DFT (LDA) run on Al2AgMn (110) in P4/mmm, no. 123, 5.9 Å film finished: largest on-site spin moment = 3.280 Bohr magnetons
DFT-PBEsol run on Pd13Cu3 in Amm2, Ni substituting for Pd (site 3 of 7), 1 in 26 finished: ΔE_sub = 0.14 eV
HSEsol run on CuLa3O6, (110)-oriented film, about 10 Å thick (on the ordered crystal's own axes) finished: E_vac − E_VBM = 6.21 eV
GAM run on scheelite-type scandium orthovanadate, Cr_V, 1 in 4 (remark: doubtful: it includes the strain energy of another functional's geometry) finished: ΔE_sub = 2.45 eV
TM run on CrMo4 in I4/m, no. 87, Mo_Cr[0], 25-atom cell finished: density of states within about 0.4 eV of the Fermi energy = 0.695 states/eV per atom
TASK run on ZnAcAsO in P4/nmm, no. 129 finished: theoretical minimum vertical band gap = 1.238 eV
DFT-HSE06 run on PdMoTiHf (110) in P4mm, no. 99, 4.6 Å film finished: density of states within about 0.2 eV of the Fermi energy = 0.600 states/eV per atom
MVS run on ZnSeF in C2, (100) surface, 17.0 Å film finished: electron affinity = 4.21 eV